First-principles data

## Mo(110)/wz-Al0.67Sc0.33N(0001)/Mo(110) heterostructure under short-circuit conditions, 8 cation planes thick, ordered alloy with zigzag chains of the rarer cation, bcc Mo strained to fit the film, abrupt single-domain model, with Ru in place of the metal of the electrode's first plane at its top interface
TASK on r²SCAN+rVV10 geometries results
remark: not checked against measurements; an electrode reconstructed
difference between the polarities in the two interfaces' mean electron barrier (polarized up minus down): -0.33 eV

## aqueous cleavage of the Si-Ge bond of Si(OH)-Ge at a corner of a ten-atom cage cut from silicon and capped with H, as on a (111) face, with Si elsewhere (a cluster model of SiGe) by F⁻, plus 3 explicit H2O, etchant conc. 1 M, proceeding associatively
LC-ωPBE-D3(BJ)/SMD//B3LYP-D4 results
remark: this method missed its lab check
Gibbs energy of the reactant complex relative to the separated reactants (25 °C): 22.5 kJ/mol
Gibbs energy of the first transition state relative to the separated reactants (Si-F forms, 25 °C): 50.6 kJ/mol
Gibbs energy of the first intermediate relative to the separated reactants (adduct, 25 °C): 49.7 kJ/mol
Gibbs energy of the second intermediate relative to the separated reactants (with the bond broken and a new group on the center, 25 °C): 49.4 kJ/mol
Gibbs energy of the third transition state relative to the separated reactants (H transfer, 25 °C): 80.0 kJ/mol
Gibbs energy of the product complex relative to the separated reactants (25 °C): -7.7 kJ/mol

## low-cristobalite SiO2(101) bearing 4.9 OCH3/nm², recoil ejection of SiO(CH3) from the surface, recoil: 31.68 eV to whole SiO(CH3), direction: outward normal, Si-O bonds to surface: 3, depth of group's Si below highest atom: 3.33 Å, cell: 1.63 nm², temperature: 0 K, one trajectory
r²SCAN molecular dynamics results
force pulling the SiO(CH3) back (at 49.55 fs): 1.66 eV/Å
force pulling the SiO(CH3) back (at 58.26 fs): 0.86 eV/Å
force pulling the SiO(CH3) back (at 67.58 fs): 0.54 eV/Å
force pulling the SiO(CH3) back (at 77.88 fs): 0.27 eV/Å

## monoclinic hafnia, indium-for-hafnium substitution complexed with a niobium-for-hafnium substitution, spin-polarized, total moment 0 μB at charge state 0 and 1 μB at charge state -1
r2SCAN results
remark: such energies were too low in their lab check
vertical emission energy if radiative (electron capture at charge 0): 0.38 eV
vertical photoionization energy (electron release from charge -1): 2.05 eV